Crystal  Symmetry  Functional  Strong-absorption onset (α = 10 μm⁻¹) [eV]  Reflectance at 589 nm [%]  Index of refraction n for 589 nm light  Imaginary part of the refractive index at 589 nm  Index of refraction n for 193 nm light  Imaginary part of the refractive index at 193 nm  lab value
Al2O3  Pna21  DFT-HSE06  8.305  6.347  1.674  0.000  1.820  0.000  Al2O3 (corundum, R-3c): refractive index 1.768 (at 589.3 nm, birefringent)